At the r2SCAN on r2SCAN+rVV10 geometries level, a surface W atom (bonded to 10 W, and to Xe of the adsorbate; level with the adsorbate-free surface's top heavy atom) beside reacted XeF2 (split into Xe (on W) and 2 × F (on W)) on bare W(110) slab (areal coverage of 0.88 per square nanometer) (remark: other products may be lower) shows a Bader charge of W (ground state) of 0.00 e and a Bader charge of W (with the core hole, counting its charge) of -0.56 e.